Computed values

With ωB97X-D3(BJ), we obtain for the transition state of the gas-phase ligand exchange Ti(N(CH3)2)2Cl2 + SiH3N(CH3)2 → Ti(N(CH3)2)3Cl + SiH3Cl (on the singlet potential energy surface) an imaginary frequency ν‡ (absolute value) of 151 cm⁻¹ and a q_Hirshfeld (first reactant fragment) of 0.02 e.
Calculations on the transition state of the gas-phase abstraction W((CH3)3CN)2(N(CH3)2)2 + H → W(CH3C(CH2)(CH3)N)((CH3)3CN)(N(CH3)2)2 + H2 (via the spin-doublet route) with ωB97X-D3(BJ) yield an imaginary frequency ν‡ (absolute value) of 1327 cm⁻¹, a q_Hirshfeld (first reactant fragment) of 0.04 e and a spin density summed over the first reactant's atoms of 0.63.
Calculations on the transition state of the gas-phase reaction Ru(C2H5)Cp(CO)2 + Si(O)(OSiH3)2 → Ru(OSi(OSiH3)2(CH2CH3))Cp(CO)2 (singlet path, step 1 of 2; second reactant: a molecular model of a silanone, which is an Si=O; surface modeled: silica) with ωB97X-D3(BJ) yield an imaginary frequency ν‡ (absolute value) of 118 cm⁻¹ and a q_Hirshfeld (first reactant fragment) of 0.34 e.
Calculations on the transition state for gas-phase ligand exchange between WH₂(CH₃)₄ and SiH₄ to give WH₃(CH₃)₃ and SiH₃CH₃ (on the singlet potential energy surface) with ωB97X-D3(BJ) yield an imaginary frequency ν‡ (absolute value) of 231 cm⁻¹, a d(W–Si) of the additional bond between the reactants of 2.85 Å, a Mayer bond order for the additional inter-reactant W-Si bond of 0.37 and a q_Hirshfeld (first reactant fragment) of 0.08 e.
Calculations on the transition state of the gas-phase protolysis Sn(OH)Cl3 + H2O → Sn(OH)2Cl2 + HCl (singlet path) with ωB97X-D3(BJ) yield an imaginary frequency ν‡ (absolute value) of 615 cm⁻¹ and a q_Hirshfeld (first reactant fragment) of -0.05 e.
With ωB97X-D3(BJ), we obtain for the activated complex in the gas-phase protolytic reaction between IrClF₅ and HCl that yields IrCl₂F₄ and HF (quartet path, step 2 of 2) an imaginary frequency ν‡ (absolute value) of 109 cm⁻¹, a q_Hirshfeld (first reactant fragment) of -0.23 e and a spin density summed over the first reactant's atoms of 2.07.
Calculations on the transition state of the gas-phase oxidative addition Ir(acac)(cod) + N2H4 → Ir(acac)(NH2)2(cod) (singlet path; acac: acetylacetonate, cod: 1,5-cyclooctadiene) with ωB97X-D3(BJ) (remark: spin-contaminated) yield an imaginary frequency ν‡ (absolute value) of 773 cm⁻¹, a q_Hirshfeld (first reactant fragment) of -0.11 e and a first-reactant net spin population, absolute value of 0.34.
With ωB97X-D3(BJ), we obtain for the activated complex in the gas-phase protolytic reaction between GeH₂I₂ and HI that yields GeHI₃ and H₂ (on the singlet potential energy surface) an imaginary frequency ν‡ (absolute value) of 902 cm⁻¹, a d(Ge–H) of the additional bond between the reactants of 1.92 Å, a Mayer bond order for the additional inter-reactant Ge-H bond of 0.20 and a q_Hirshfeld (first reactant fragment) of 0.24 e.